Calculated properties

1. glassy germanium-tellurium-selenium (25 at.% Ge, 27 at.% Te and 48 at.% Se): r2SCAN+rVV10 (remark: a learned potential made the glass; this method failed its lab check; its conductivities tend to be low) κ_AF(100 K) 0.110 W m-1 K-1, κ_AF(150 K) 0.116 W m-1 K-1, κ_AF(200 K) 0.119 W m-1 K-1, κ_AF(250 K) 0.120 W m-1 K-1, κ_AF(400 K) 0.121 W m-1 K-1, κ_AF(500 K) 0.122 W m-1 K-1